Computed values

formula; case; theory; remark; result
HfO₂ (amorphous, 6.7 surface OH per nm²); N atom (bonded to H and 2 C, and to Hf of the surface) of intact adsorbed HNEt2, at a coverage of 0.84/nm²; PBEsol ΔSCF on r2SCAN+rVV10 geometries; "its lab check passed, but had no case like this; one small patch, and a learned potential made the glass"; binding energy Eb of the nitrogen 1s level with respect to the vacuum level of the surface without adsorbates (calibrated to one measured line) 404.33 eV
beta-Si₃N₄ (0001) (clean surface); "N atom (in C6H14NSi; bonded to 2 C and Si) of reacted SiH3(NiPr2) (split into C6H14NSi (on N and Si), H (on Si) and 2 × H (on N)), at a coverage of 0.67/nm²"; HSE06 ΔSCF on r2SCAN+rVV10 geometries; "its lab check passed, but had no case like this; the surface is metastable, as it has a lower form; other products may be lower"; "binding energy Eb of the nitrogen 1s level with respect to the vacuum level of the surface without adsorbates (calibrated to one measured line) 403.45 eV; N 1s CLS relative to the substrate component 0.80 eV"
hydroxylated m-ZrO₂(-111) at a bridging OH coverage of 4.5 nm⁻²; "N atom (in C6H18N3Ti; bonded to 2 C and Ti, and to Zr of the surface; one of 2 alike) of the adsorbed product of the step O-H* + Ti(NMe2)4 → O-Ti(NMe2)3* + HNMe2, at a coverage of 0.75/nm²"; PBEsol ΔSCF on r2SCAN+rVV10 geometries; "its lab check passed, but had no case like this; the product may have lower forms"; binding energy Eb of the nitrogen 1s level with respect to the vacuum level of the surface without adsorbates (calibrated to one measured line) 402.73 eV
F/Si(100)-(2×1) (1 ML, one F per dimer atom); N atom (bonded to 3 Si of the surface) of reacted NF3 (split into N (on Si) and 3 × F (on Si)), at a coverage of 0.85/nm²; HSE06 ΔSCF on r2SCAN+rVV10 geometries; other products may be lower; binding energy Eb of the nitrogen 1s level with respect to the vacuum level of the surface without adsorbates (calibrated to one measured line) 404.15 eV
dried amorphous SiO₂ substrate with exposed, strained silicon sites and 1.4 × 10¹⁴ free OH groups per cm²; N atom (bonded to H, C and Si, and to Si of the surface) of intact adsorbed SiH2(NHtBu)2, at a coverage of 0.69/nm²; r2SCAN ΔSCF on r2SCAN+rVV10 geometries; "its lab check passed, but had no case like this; one small patch, and a learned potential made the glass; the surface is metastable, as it has a lower form"; binding energy Eb of the nitrogen 1s level with respect to the vacuum level of the surface without adsorbates (calibrated to one measured line) 405.97 eV
NH₂/H-terminated AlN(10-10) (one NH₂ on each top-layer Al, one H on each top-layer N); "surface N atom (bonded to 3 Al, and to Al of the adsorbate; 1.8 Å below the adsorbate-free surface's top heavy atom) beside the adsorbed product of the step N-AlMe(OiPr)* + N2H4 → N-Al(OiPr)(NHNH2)* + CH4 (earlier: AlMe2(OiPr) monomer binds at N-H and loses Me as CH4), at a coverage of 1.08/nm²"; PBEsol ΔSCF on r2SCAN+rVV10 geometries; "its lab check passed, but had no case like this; the product may have lower forms"; "binding energy Eb of the nitrogen 1s level with respect to the vacuum level of the surface without adsorbates (calibrated to one measured line) 400.72 eV; N 1s CLS relative to the substrate component -0.22 eV"
hydroxylated α-Al2O3(0001), with 15.3 bridging OH per nm²; "N atom (bonded to 2 C and In; accepting an H bond from O; one of 3 alike) of intact adsorbed In(NMe2)3, coverage 0.73 per nm²"; PBEsol ΔSCF on r2SCAN+rVV10 geometries; its lab check passed, but had no case like this; binding energy Eb of the nitrogen 1s level with respect to the vacuum level of the surface without adsorbates (calibrated to one measured line) 402.48 eV
bare cubic TaN(100), distorted; N atom (bonded to C and N, and to Ta of the surface) of intact adsorbed benzotriazole, coverage 0.65 per nm²; PBEsol ΔSCF on r2SCAN+rVV10 geometries; "its lab check passed, but had no case like this; the thin slab distorts; the surface is metastable, as it has a lower form; the slab is probably too thin, so it may be 0.4 eV off"; "BE(N 1s) relative to the Fermi edge with single-line experimental calibration 398.94 eV; N 1s CLS relative to the substrate component 0.30 eV"